DFT results

Al6BP7 [R3m], neutral Al vacancy (site 5 of 6), 56-atom cell | LDA (remark: doubtful: the moment doesn't fit the electron count, so bands are partly filled on this k-mesh) | computed largest E_g near the Fermi energy 0.461 eV | computed highest occupied to lowest unoccupied eigenvalue gap 0.000 eV
Ti₄CP₂N [P-3m1, #164], As atom occupying a P lattice site, sublattice concentration 1/8 | r²SCAN | density of states within about 0.4 eV of the Fermi energy 0.415 states/eV per atom
VN(1 1 0) surface [I4₁md, #109], 4.7 Å thick film | r²SCAN | average nearest-neighbour interatomic distance 1.985 Å | z_max − z_min of the slab's atomic positions 3.808 Å | shortest interatomic distance 1.935 Å
InSn(0 0 1) surface [Pmmn, #59], 13.4 Å thick film | rev-vdW-DF2 (remark: doubtful: it includes the strain energy of another functional's geometry) | surface energy per unit area 0.5 J m-2
Ti₂InS [R3m, #160] | r²SCAN | a 3.363 Å | cell length c 21.66 Å
Ni₃InAl₂(1 1 0) surface [P4/mmm, #123], 6.2 Å thick film | r²SCAN (remark: doubtful) | density of states within about 0.2 eV of the Fermi energy 0.549 states/eV per atom
Mg3Cd3Zn2O8 [Amm2], neutral Mg-on-Cd antisite (site 2 of 2), 32-atom cell | WC | computed largest E_g near the Fermi energy 0.634 eV | computed highest occupied to lowest unoccupied eigenvalue gap 0.634 eV
Mg6In2N [Fm-3m], neutral In-on-N antisite, 72-atom cell, from the pure elements | PET-OMAD-S (machine-learned potential) | E_form 3.9 eV
Ag₄In₂SbAsSe₈ [Cm, #8] | PET-MAD-S 1.6 (machine-learned potential) | highest phonon frequency at q = 0 for the cell used in the calculation 251.4 cm-1 | ΔH_mix relative to Ag₂InSbSe₄ (Aem2) and Ag₂InAsSe₄ (Aem2) 0.676 meV per atom
In₂Ga₄PSb₅ [P3m1, #156] | HISS | computed highest occupied to lowest unoccupied eigenvalue gap 0.000 eV
SrYO [C2/m], (110) surface, 7.8 Å film | PBEsol | density of states within about 0.2 eV of the Fermi energy 0.923 states/eV per atom
Y₂CuGa [Fm-3m, #225] | PBEsol | bulk elastic modulus 75 GPa
SnZn2Sb2 [I4cm], (100) surface, 16.6 Å film | HSE06 (remark: doubtful: it includes the strain energy of another functional's geometry) | surface energy per unit area 0.3 J m-2
Zr2Ti3CrN6 [C2/m], neutral Ti vacancy (site 1 of 2), 24-atom cell | PBEsol+DMFT | long-time d-shell moment in the paramagnet (maximum over sites) 2.108 μ_B | largest unscreened (instantaneous) d-shell local moment 2.567 μ_B
LaScRhSi₂ [I-4m2, #119], Al atom occupying a Si lattice site, sublattice concentration 1/10 | BLYP (remark: doubtful: it includes the strain energy of another functional's geometry) | ΔE_sub 0.4 eV
Ca3Ni4In4 [I-43m], (001) surface, 7.7 Å film | r²SCAN | surface energy per unit area 1.2 J m-2